When Si substituting for In (site 2 of 3) in In5P3As2 [I-4m2] (20% Si) is calculated with LDA (remark: doubtful), the total magnetic moment per cell is 0.331 μ_B and the highest spin magnetic moment among all atomic sites is 0.220 μ_B.

We ran revPBE+D3(BJ) on a Bi-for-Sn substitution (BiSn) in tin carbide (SnC) [I-4m2] (under -1.5% of biaxial strain in the (001) plane, 1 in 16) (remark: doubtful: the moment doesn't fit the electron count, so bands are partly filled on this k-mesh) and found that its total magnetic moment per cell is 0.704 μ_B and its highest spin magnetic moment among all atomic sites is 0.143 μ_B.

We ran vdW-DF-cx on a neutral Ga vacancy in zinc-blende GaP [F-43m] (32-atom cell) (remark: doubtful: the moment doesn't fit the electron count, so bands are partly filled on this k-mesh) and found that its total magnetic moment per cell is 1.68 μ_B and its highest spin magnetic moment among all atomic sites is 0.289 μ_B.

When a Ge-for-P substitution (GeP) in aluminum thiophosphate (AlPS4) [I-4] (20% Ge) is calculated with r2SCAN+rVV10, the total magnetic moment per cell is 0.990 μ_B and the highest spin magnetic moment among all atomic sites is 0.093 μ_B.

We ran PBE on the neutral H interstitial (H_i) in ordered Hf0.5Ti0.5O2 [P-42_1m] (24-atom cell) (remark: doubtful) and found that its total magnetic moment per cell is 1.001 μ_B and its highest spin magnetic moment among all atomic sites is 0.312 μ_B.

When a neutral H interstitial in Sb2SSeI2 [Pmn21] (24-atom cell) is calculated with PBE+D3(BJ), the total magnetic moment per cell is 0.989 μ_B and the highest spin magnetic moment among all atomic sites is 0.252 μ_B.

We ran PBEsol on a neutral In vacancy in InGaAl2N4 [Pm] (32-atom cell) and found that its total magnetic moment per cell is 3 μ_B and its highest spin magnetic moment among all atomic sites is 0.435 μ_B.

We ran LDA on a neutral F interstitial in InAlO3 [R3c] (40-atom cell) and found that its total magnetic moment per cell is 0.994 μ_B and its highest spin magnetic moment among all atomic sites is 0.156 μ_B.

When a Ge-for-Sb substitution (GeSb) in Al4PAs2Sb [R3m] (1 in 4) is calculated with PBEsol (remark: doubtful: the moment doesn't fit the electron count, so bands are partly filled on this k-mesh), the total magnetic moment per cell is 0.558 μ_B and the highest spin magnetic moment among all atomic sites is 0.080 μ_B.

When a neutral vacancy on the N sublattice (VN) (next to 1 Al and 4 Sc) in ScAl2N3 [P-3m1] (36-atom cell) is calculated with PBE (remark: doubtful: the moment doesn't fit the electron count, so bands are partly filled on this k-mesh), the total magnetic moment per cell is 0.749 μ_B and the highest spin magnetic moment among all atomic sites is 0.090 μ_B.

We ran LDA on a neutral Se vacancy in Mo2S2SeTe [P3m1] (24-atom cell) and found that its total magnetic moment per cell is 0.001 μ_B and its highest spin magnetic moment among all atomic sites is 0.000 μ_B.

When a Bi-for-Zr substitution (BiZr) (site 1 of 2) in a sheet of Zr2N2ClBr (1 in 8) is calculated with HSEsol (remark: doubtful), the total magnetic moment per cell is 1 μ_B.